First-principles data

MnS2, two-dimensional (2D) nanosheet, parallel-stacked bilayer, S on top of S; PBE+D3(BJ); electronic DOS in a window of about ±0.2 eV centered on the Fermi energy: 0.328 states/eV per atom; spin polarization ratio near the Fermi energy: -20.71 %; largest local magnetic moment (spin contribution): 2.658 μ_B; binding energy per unit area between the two layers: 0.254 J/m²
NbOS, two-dimensional (2D) nanosheet; DFT (LDA); electronic DOS in a window of about ±0.2 eV centered on the Fermi energy: 1.192 states/eV per atom
GeSe2, two-dimensional (2D) nanosheet, bilayer, 180° twist, Se above subsurface Se; DFT (LDA); electronic DOS in a window of about ±0.2 eV centered on the Fermi energy: 0.288 states/eV per atom
ordered PtS0.5Te0.5, two-dimensional (2D) nanosheet, bilayer, one layer rotated by 180°, S directly above Pt; RPBE; electronic DOS in a window of about ±0.2 eV centered on the Fermi energy: 0.543 states/eV per atom
SnTe2, sheet, two layers, turned 180°, Te over Sn; PBE+D3 (remark: doubtful); electronic DOS in a window of about ±0.2 eV centered on the Fermi energy: 0.438 states/eV per atom
NbS2, two-dimensional (2D) nanosheet, 2L, parallel, top-layer S over bottom-layer Nb; DFT (LDA); electronic DOS in a window of about ±0.2 eV centered on the Fermi energy: 0.845 states/eV per atom
CoO2, two-dimensional (2D) nanosheet, untwisted bilayer, O over a subsurface O site of the other layer; rev-vdW-DF2; electronic DOS in a window of about ±0.2 eV centered on the Fermi energy: 0.842 states/eV per atom; spin polarization ratio near the Fermi energy: -56.61 %; largest local magnetic moment (spin contribution): 0.638 μ_B; binding energy per unit area between the two layers: 0.338 J/m²
GaSb, sheet, two layers, parallel, Sb over Sb; r2SCAN+D3(BJ); electronic DOS in a window of about ±0.2 eV centered on the Fermi energy: 0.391 states/eV per atom; binding energy per unit area between the two layers: 0.351 J/m²
Ge2P2Te, two-dimensional (2D) nanosheet, bilayer, 180° twist, P above subsurface P; PBE+D3(BJ); electronic DOS in a window of about ±0.2 eV centered on the Fermi energy: 0.381 states/eV per atom; binding energy per unit area between the two layers: 0.562 J/m²
FeBr2, two-dimensional (2D) nanosheet, untwisted bilayer, Br over a subsurface Br site of the other layer; DFT (LDA); electronic DOS in a window of about ±0.2 eV centered on the Fermi energy: 0.876 states/eV per atom; spin polarization ratio near the Fermi energy: -99.99 %; largest local magnetic moment (spin contribution): 3.479 μ_B; binding energy per unit area between the two layers: 0.170 J/m²
PbAl2GeI2, two-dimensional (2D) nanosheet, parallel-stacked bilayer, I on top of I; PBE+D3(BJ); electronic DOS in a window of about ±0.2 eV centered on the Fermi energy: 0.343 states/eV per atom; binding energy per unit area between the two layers: 0.192 J/m²
TaS2, two-dimensional (2D) nanosheet, bilayer, one layer rotated by 180°, S directly above Ta; DFT-PBEsol; electronic DOS in a window of about ±0.2 eV centered on the Fermi energy: 0.745 states/eV per atom
ZrTiBr2, sheet; DFT (r2SCAN); electronic DOS in a window of about ±0.2 eV centered on the Fermi energy: 0.563 states/eV per atom
VS2, two-dimensional (2D) nanosheet; PBE+D3(BJ); electronic DOS in a window of about ±0.2 eV centered on the Fermi energy: 0.342 states/eV per atom; spin polarization ratio near the Fermi energy: -8.47 %; largest local magnetic moment (spin contribution): 0.868 μ_B
HfSTe, two-dimensional (2D) nanosheet, 2L, parallel, top-layer Te over bottom-layer S; MS2; electronic DOS in a window of about ±0.2 eV centered on the Fermi energy: 0.199 states/eV per atom
Pt2SeTe, sheet, two layers, turned 180°, Se over Te; DFT (LDA); electronic DOS in a window of about ±0.2 eV centered on the Fermi energy: 0.455 states/eV per atom
CrSe2, two-dimensional (2D) nanosheet, untwisted bilayer, Se over a subsurface Se site of the other layer; rVV10; electronic DOS in a window of about ±0.2 eV centered on the Fermi energy: 0.729 states/eV per atom; spin polarization ratio near the Fermi energy: 75.97 %; largest local magnetic moment (spin contribution): 2.365 μ_B; binding energy per unit area between the two layers: 0.511 J/m²
ZrTe2, sheet, two layers, parallel, Te over a deeper Te; LDA (VWN); electronic DOS in a window of about ±0.2 eV centered on the Fermi energy: 0.327 states/eV per atom
TaSe2, sheet, two layers, turned 180°, Se over Ta; DFT (LDA); electronic DOS in a window of about ±0.2 eV centered on the Fermi energy: 0.817 states/eV per atom
TiS2, two-dimensional (2D) nanosheet, bilayer, one layer rotated by 180°, S directly above Ti; vdW-DF-cx (remark: doubtful); electronic DOS in a window of about ±0.2 eV centered on the Fermi energy: 0.134 states/eV per atom
CrPI, two-dimensional (2D) nanosheet, bilayer, one layer rotated by 180°, P directly above Cr; rev-vdW-DF2; electronic DOS in a window of about ±0.2 eV centered on the Fermi energy: 0.607 states/eV per atom; spin polarization ratio near the Fermi energy: 98.37 %; largest local magnetic moment (spin contribution): 2.365 μ_B; binding energy per unit area between the two layers: 0.463 J/m²
TiTe2, sheet, two layers, parallel, Te over a deeper Te; DFT (LDA); electronic DOS in a window of about ±0.2 eV centered on the Fermi energy: 0.477 states/eV per atom; binding energy per unit area between the two layers: 0.309 J/m²
TaSSe, two-dimensional (2D) nanosheet, bilayer, one layer rotated by 180°, Se directly above S; PBE+D3(BJ); electronic DOS in a window of about ±0.2 eV centered on the Fermi energy: 0.795 states/eV per atom; binding energy per unit area between the two layers: 0.378 J/m²
TiSe2, two-dimensional (2D) nanosheet, bilayer, one layer rotated by 180°, Se directly above Ti; PBE+D3(BJ); electronic DOS in a window of about ±0.2 eV centered on the Fermi energy: 0.301 states/eV per atom; binding energy per unit area between the two layers: 0.485 J/m²
Ti2Te2P, sheet; SCAN; electronic DOS in a window of about ±0.2 eV centered on the Fermi energy: 0.409 states/eV per atom
HfSeTe, sheet, two layers, turned 180°, Te over Hf; optB88-vdW; electronic DOS in a window of about ±0.2 eV centered on the Fermi energy: 0.215 states/eV per atom
ZnAl2S4, sheet, two layers, turned 180°, S over Al; DFT (LDA); electronic DOS in a window of about ±0.2 eV centered on the Fermi energy: 0.112 states/eV per atom
TaSTe, two-dimensional (2D) nanosheet, parallel-stacked bilayer, S on top of S; DFT (r2SCAN); electronic DOS in a window of about ±0.2 eV centered on the Fermi energy: 0.665 states/eV per atom
YInCl2, sheet, two layers, turned 180°, Cl over Y; rSCAN; electronic DOS in a window of about ±0.2 eV centered on the Fermi energy: 0.955 states/eV per atom
Ce2TeI2, sheet, two layers, parallel, I over Te; LDA (VWN); electronic DOS in a window of about ±0.2 eV centered on the Fermi energy: 3.394 states/eV per atom; spin polarization ratio near the Fermi energy: 83.06 %; largest local magnetic moment (spin contribution): 1.009 μ_B
NbSSe, sheet, two layers, parallel, Se over S; rSCAN; electronic DOS in a window of about ±0.2 eV centered on the Fermi energy: 0.880 states/eV per atom